compound  space group  system  functional  result
TaSbSe5  P2/m, No. 10  -  PBEsol  density of electronic states g(E) within roughly 0.4 eV on either side of the Fermi level 0.431 states/eV per atom
CrMo3N4  C2/m, No. 12  under 5 GPa pressure  PBEsol  density of electronic states g(E) within roughly 0.4 eV on either side of the Fermi level 0.532 states/eV per atom; maximum local spin moment 0.870 μ_B